First-principles data

DFT-PBE gives a sheet of SnZrO4 a calculated E_gap of 2.63 eV.